Computed values

At the revTPSS level, Zr₂CN [Pmmn, #59] (remark: doubtful: it includes the strain energy of another functional's geometry) shows an energy relative to the Fmmm structure of 0.890 meV/atom.